According to PBEsol+D3(BJ), the (11-20) surface plane of Cd2Hg2STe3 (R3m) (4.5 Å thick film) has an E_vac − E_CBM of 3.43 eV.